DFT results

ordered TiTa0.5Nb0.5O4 [No. 6] by SevenNet-l3i5 (machine-learned potential) (remark: doubtful: the cell and its end members may not have kept one structure) → energy of mixing from TiNbO4 and TiTaO4 in the Pmn21 structure -6.636 meV/atom